Calculated properties

At the DFT-HSE06 level, AgSeO3 (C2/m) shows a theoretical band gap E$_g$ of 1.6 eV.

According to DFT-r2SCAN, tetragonal BaIr$_2$Al$_2$ (P4/nmm, no. 129) has a real part of the dielectric function at 633 nm of 0.92 and an imaginary relative permittivity (2nk) at 633 nm of 22.

According to DFT-r2SCAN, tetragonal CaRh$_4$Sb$_2$ (P4$_2$/mnm, no. 136) has an electronic density of states at the Fermi level N(E$_F$) of 0.59 per eV per atom.

At the DFT-r2SCAN level, SrLaIr2Ge4 (Amm2) shows a resistivity × MFP, worst axis of 42.6 ×10⁻¹⁶ Ω m².

According to DFT-r2SCAN, MgAuZn4 (F-43m) has an Au 5d contribution to N(E$_F$) in states per eV per Au atom of 0.14 and a Zn 3d contribution to N(E$_F$) in states per eV per Zn atom of 0.010.

At the r²SCAN+rVV10 level, triclinic C$_{19}$H$_{15}$N$_3$ (P$\bar{1}$, no. 2) shows a mean Bader atomic volume of carbon of 10.6 Å³, a mean Bader atomic volume of hydrogen of 6.7 Å³ and a mean Bader atomic volume of nitrogen of 13.6 Å³.

At the r²SCAN+U+rVV10 shifted to the HSE06 gap level, CsSnVBr6 (P312) shows a static refractive index n(0) of 2.16, an ε$_∞$ of 4.65, a RI at 589 nm of 1.82, a zero-frequency electronic birefringence Δn(0) of 0.383, a double refraction for 589 nm light of 0.208 and a direct absorption edge (α = 1 μm⁻¹) of 1.19 eV.

At the DFT-HSE06 level, monoclinic SrIrF$_6$·2H$_2$O (P2$_1$/c, no. 14) shows a highest Ir on-site moment magnitude within atom-centered spheres of 0.53 μB.

At the DFT-r2SCAN level, hexagonal Ta$_5$Si$_3$N (P6$_3$/mcm, no. 193) shows a Si-site V$_{zz}$ of 4.59 ×10²¹ V/m², an asymmetry parameter η of the Si EFG tensor of 0.53, a N-site V$_{zz}$ of -0.86 ×10²¹ V/m², an asymmetry parameter η of the N EFG tensor of 0.00, a N NQCC (absolute value) of 0.425 MHz and a highest ν$_{NQR}$(N) of 0.319 MHz.

At the r²SCAN+U level, rhombohedral Li$_2$MnSn$_3$O$_8$ (R$\bar{3}$m, no. 166) shows a mean Bader atomic volume of lithium of 3.6 Å³, a mean Bader atomic volume of manganese of 10.0 Å³, a mean Bader atomic volume of tin of 10.1 Å³ and a mean Bader atomic volume of oxygen of 15.7 Å³.

According to DFT-r2SCAN, orthorhombic Cr$_5$CoIr$_6$ (Immm, no. 71) has a net magnetic moment μ of 0.0 μB/atom.

According to r²SCAN+rVV10, monoclinic TlPb$_5$Cl$_{11}$ (C2/m, no. 12) has a mean Bader charge on thallium atoms of 0.80 e, a mean Bader charge on lead atoms of 1.33 e and a mean Bader charge on chlorine atoms of -0.68 e.

According to DFT-r2SCAN, monoclinic SrMgF$_4$ (P2$_1$/c, no. 14) has a m$_h$ at 5° to [001] of 9.2 m_e, a m$_h$* (5° from a*) of 23 m_e and a hole effective mass along b of 27 m_e.

At the DFT-r2SCAN level, hexagonal CaCu$_2$Si (P6$_3$/mmc, no. 194) shows a reflectivity at 450 nm of 40 %, a reflectivity at 550 nm of 52 %, a reflectivity at 633 nm of 64 % and a reflectivity at 650 nm of 65 %.

At the r²SCAN+rVV10 level, Tl2PaCl6 (P21/c) shows an electron DOS mass m$_{de}$ of 15 m_e, an effective density of states in the conduction band at 300 K of 1.5e+21 cm⁻³, an energy offset of the next same-spin conduction band of 0.00 eV, a density-of-states mass m$_d$* for holes of 19 m_e, a N$_V$ (300 K) of 2e+21 cm⁻³ and an energy offset ΔE to the next same-spin valence band of 2.59 eV.

According to DFT-r2SCAN, tetragonal Mg$_5$Au$_3$ (I4/mcm, no. 140) has a mean Bader charge on magnesium atoms of 1.55 e and a mean Bader charge on gold atoms of -2.58 e.

According to DFT-r2SCAN, monoclinic SrFeAl$_{11}$ (C2/m, no. 12) has a theoretical band gap E$_g$ of 0.0 eV.

According to DFT-r2SCAN, BaMg3Pt2 (C2/m) has a DOS(E$_F$) (with SOC) of 0.34 per eV per atom.

According to r²SCAN+rVV10, monoclinic Tl$_4$CeS$_4$ (C2/m, no. 12) has a mean Bader charge on thallium atoms of 0.54 e, a mean Bader charge on cerium atoms of 1.95 e and a mean Bader charge on sulfur atoms of -1.03 e.

According to r²SCAN+rVV10, orthorhombic BaSr$_2$MnS$_4$ (Cmcm, no. 63) has a stiffness coefficient c$_{44}$ of 14.4 GPa, a stiffness coefficient c$_{55}$ of 28.4 GPa and a stiffness coefficient c$_{66}$ of 36.6 GPa.

According to DFT-r2SCAN, monoclinic Rb$_3$TlF$_7$ (Cm, no. 8) has a net magnetic moment μ of 0.1 μB/atom.

According to DFT-r2SCAN, TlH2PO3Se (Cm) has an electron effective mass along [010] of 0.40 m_e, an effective mass m$_n$* for electrons 15° away from [10$\bar{1}$] of 0.50 m_e and an effective mass m$_n$* for electrons 18° away from [101] of 1.3 m_e.

At the DFT-r2SCAN level, monoclinic Ca$_8$NiAg$_2$ (C2/m, no. 12) shows a formation energy per atom of -0.1 eV atom⁻¹.

At the DFT-r2SCAN level, Zr2CuSi4 (Cmcm) shows a Cu-site V$_{zz}$ of 1.10 ×10²¹ V/m², an asymmetry parameter η of the Cu EFG tensor of 0.00, a Cu NQCC (absolute value) of 5.86 MHz and a highest ν$_{NQR}$(Cu) of 2.93 MHz.

According to DFT-r2SCAN, orthorhombic Rh$_3$Zn$_2$Ga (Cmmm, no. 65) has a bulk modulus K of 203 GPa.

According to DFT-r2SCAN, Y3Mg3CuAgAu (P-6) has a bulk modulus K of 67 GPa.

According to r²SCAN+U, rhombohedral YFeO$_3$ (R$\bar{3}$c, no. 167) has a distance between the nearest iron and oxygen atoms of 1.99 Å and a distance between the nearest yttrium and oxygen atoms of 2.21 Å.

At the DFT-r2SCAN level, tetragonal Ca$_2$LaZn (P4mm, no. 99) shows a formation energy per atom of -0.1 eV atom⁻¹.

According to DFT-r2SCAN, defect chalcopyrite HgGa2S4 (I-4) has an electron effective mass in the ab plane of 0.20 m_e and an electron effective mass along the c axis of 0.29 m_e.

According to r²SCAN+rVV10, triclinic C$_{12}$H$_{12}$CdI$_2$N$_6$ (P$\bar{1}$, no. 2) has a stiffness coefficient c$_{11}$ of 22.9 GPa, a stiffness coefficient c$_{12}$ of 11.3 GPa, a stiffness coefficient c$_{13}$ of 9.2 GPa, a stiffness coefficient c$_{22}$ of 25.1 GPa, a stiffness coefficient c$_{23}$ of 15.2 GPa and a stiffness coefficient c$_{33}$ of 46.1 GPa.

At the DFT-r2SCAN level, rhombohedral SrNiPd$_2$In$_4$ (R$\bar{3}$m, no. 166) shows a lightness in the CIE L*a*b* color space of 77, an a* value of 1, a CIELAB yellow-blue coordinate b* of 6 and a metric chroma C*$_{ab}$ of 7.

According to r²SCAN+rVV10 shifted to the HSE06 gap, monoclinic C$_8$H$_{16}$FeN$_4$Na$_2$O$_4$S$_2$ (P2$_1$/c, no. 14) has a n(589 nm) at 24° from the a axis of 1.66, a n at 589 nm along the indicatrix axis 46° from the crystallographic c axis of 1.70 and a n$_b$(589 nm) of 1.73.